Computed values

[PET-OMAD-S (machine-learned potential)] Bi5HfLa3 (space group #193), Y_{La} center, 1 of 12 replaced: substitution energy E_sub = 0.2 eV